Hf2RuAl3 (R-3m); DFT (r2SCAN); average Hf Bader charge: 1.20 e; average Ru Bader charge: -3.95 e; average Al Bader charge: 0.51 e
Ba2SiS (Cmcm); r²SCAN+rVV10; average Ba Bader charge: 1.29 e; average Si Bader charge: -1.11 e; average S Bader charge: -1.48 e
HfV4Ru5 (P4/mmm); DFT (r2SCAN); average Hf Bader charge: 1.38 e; average V Bader charge: 1.13 e; average Ru Bader charge: -1.18 e
Li3Mn3VS8 (R-3m); DFT (r2SCAN); average Li Bader charge: 0.90 e; average Mn Bader charge: 1.36 e; average V Bader charge: 1.60 e; average S Bader charge: -1.05 e